At the PBEsol ΔSCF on r2SCAN+rVV10 geometries level, a surface Ge atom (bonded to 3 Ge, and to O of the adsorbate; 0.7 Å below the adsorbate-free surface's top heavy atom) beside intact adsorbed AlMe2(OiPr) on clean Ge(100)-p(2×2) surface with asymmetric dimers (surface coverage 0.78 nm⁻²) (remark: its lab check passed, but had no case like this; a 3p hole stands in for the 3d one) shows a core-level Ge 3d5/2 binding energy (from the vacuum level of the adsorbate-free surface, calibrated to one measured line) of 34.15 eV and a core-level Ge 3d5/2 binding-energy shift (relative to the substrate's own line) of 0.33 eV.